Calculated properties

[r²SCAN] InGaZnO4 (amorphous, low density, 4.75 g/cm³), In atom (with a share of the trapped electrons; neighbours O at 2.21, 2.24 and 2.26 Å; nearest metal Zn at 2.76 Å; 3.15 Å from the defect) at interstitial H (charge -1; as a hydroxyl; nearest metals In at 2.6 Å, Zn at 2.7 Å, In at 2.7 Å, Ga at 3.0 Å and Ga at 3.1 Å) (remark: such values missed their lab check, which had only other elements; a learned potential made the glass; metals trap two of the electrons, and in HSE06 such forms are almost never as stable as charge +1): ¹¹⁵In NQCC (C_Q) = -376 MHz, EFG asymmetry parameter η = 0.79